Calculated properties

Q: What does DFT (r2SCAN) give for AlFeN (P4/nmm, tetragonal)?
A: The K0 is 200 GPa.

Task: estimate the r2SCAN+rVV10 result for Ac3C4Ir (C2/m, monoclinic).
Answer: K0 93 GPa

Task: estimate the r2SCAN+D4 result for UO2(SeO3) (P21/m).
Answer: K0 32 GPa

Q: What does DFT (r2SCAN) give for Sc3AgSb2Te2 (R3m)?
A: The K0 is 58 GPa.

Q: What does DFT (r2SCAN) give for CdGeO6Te (P312, trigonal)?
A: The K0 is 138 GPa.

Q: What does r2SCAN+U give for AlO4V2 (Pmma, orthorhombic)?
A: The K0 is 191 GPa.

Task: estimate the r2SCAN+rVV10 result for cubic rubidium antimonide.
Answer: K0 14 GPa

Q: What does DFT (r2SCAN) give for CaNd2Os3Si9 (Fmm2, orthorhombic)?
A: The K0 is 122 GPa.

Task: estimate the DFT (r2SCAN) result for FeAl2B2 (P4/mbm).
Answer: K0 197 GPa

Q: What does r2SCAN+rVV10 give for Sb3Y5Zn (P6_3/mcm, hexagonal)?
A: The K0 is 72 GPa.

Q: What does DFT (r2SCAN) give for Cu2KSi2 (I4/mmm, tetragonal)?
A: The K0 is 75 GPa.

Q: What does DFT (r2SCAN) give for AgNb2Se4 (Cm)?
A: The K0 is 53 GPa.

Task: estimate the DFT (r2SCAN) result for GaGeTi4 (Pmma, orthorhombic).
Answer: K0 135 GPa

Task: estimate the DFT (r2SCAN) result for Li4Hg2Al2SiS9 (C2).
Answer: K0 46 GPa

Task: estimate the DFT (r2SCAN) result for Hf4Ru5Si (P4/mmm, tetragonal).
Answer: K0 219 GPa

Q: What does DFT (PBEsol) give for Hf7N (P6_3/mmc, hexagonal)?
A: The K0 is 130 GPa.